Simulation summary

compound & symmetry & system & functional & remark & result \\
\hline
β-Si$_3$N$_4$ & - & B$_\text{Si}$–H$_\text{i}$, net spin 1 μB at charge -1 and 0 μB at charge -2, in a metastable form at charge -1 & HISS & it has rearranged away from the named sites; one charge is never the lowest (negative U); the pair isn't bound at some charges; such values missed their lab check & 0 K emission peak width (FWHM) for capture of a CBM electron by the -1 charge state 0.73 eV; emission FWHM at 0 K for hole capture in charge state -2 0.70 eV \\
monoclinic HfO$_2$ & - & Te$_\text{O}$, on the O site with 4 Hf neighbours at a mean 2.20 Å, net spin 1 μB at charge +5 and 0 μB at charge +4, in a metastable form at charge +4 & HISS & it has rearranged away from the named sites; one charge is never the lowest (negative U); an unsure charge correction; such values missed their lab check & 0 K emission peak width (FWHM) for capture of a CBM electron by the +5 charge state 0.47 eV \\
HfZrO$_4$ & Pc, monoclinic & Cu$_\text{Hf}$, net spin 3 μB at charge +2 and 4 μB at charge +1, in a metastable form at charge +1 & DD-r2SCAN & the same atoms are lower as another defect; one charge is never the lowest (negative U); such values missed their lab check & 0 K emission peak width (FWHM) for capture of a CBM electron by the +2 charge state 0.53 eV \\
zinc-blende SiGe & - & Fe$_\text{Si}$, an ordered alloy, net spin 5 μB at charge -1 and 4 μB at charge -2 & HISS & such values missed their lab check & 0 K emission peak width (FWHM) for capture of a CBM electron by the -1 charge state 0.07 eV; emission FWHM at 0 K for hole capture in charge state -2 0.07 eV \\
Si & - & C$_\text{Si}$–Zn$_\text{Si}$, net spin 1 μB at charge -1 and 0 μB at charge -2 & DD-r2SCAN & such values missed their lab check & 0 K emission peak width (FWHM) for capture of a CBM electron by the -1 charge state 0.15 eV \\
4H-SiC & P6$_3$mc, hexagonal & Fe$_\text{i}$, net spin 1 μB at charge -1 and 0 μB at charge -2 & HSE06 & such values missed their lab check & emission FWHM at 0 K for hole capture in charge state -2 0.38 eV \\
InGaZnO$_4$ & P2/m, monoclinic & substitutional vanadium impurity at the Ga site, with its cations ordered, net spin 0 μB at charge +2 and 1 μB at charge +1 & HISS & such values missed their lab check & 0 K emission peak width (FWHM) for capture of a CBM electron by the +2 charge state 0.59 eV \\
GaN & - & Ru$_\text{Ga}$, net spin 1 μB at charge +2 and 0 μB at charge +1 & HSE06 & such values missed their lab check & 0 K emission peak width (FWHM) for capture of a CBM electron by the +2 charge state 0.41 eV \\